| Crystal | Case | Method | Remark | Result |
|---|---|---|---|---|
| perovskite BaZrO$_3$ with 2 substitutional Al_Zr and 1 V_O in 8 formula units | minimum-energy configuration among those tried, full stress relaxation, space group 38, pseudocubic axes a ≤ b ≤ c | LDA | not checked against measurements; includes local shifts around the defects | polar displacement parallel to a averaged over zirconium sites 0.003 Å; average b-axis polar displacement of zirconium atoms 0.003 Å; mean Zr polar displacement along the c axis 0.000 Å; ionic dipole moment per unit volume from formal charges 0.3 μC/cm2 |
| perovskite SrZrO3 with 2 Bi for Sr and 1 Sr vacancy in 8 formula units | lowest arrangement found, stress-free, space group Pm, pseudocubic axes a ≤ b ≤ c | r²SCAN+rVV10 | not checked against measurements; includes local shifts around the defects | polar displacement parallel to a averaged over zirconium sites 0.000 Å; average b-axis polar displacement of zirconium atoms 0.024 Å; mean Zr polar displacement along the c axis 0.047 Å |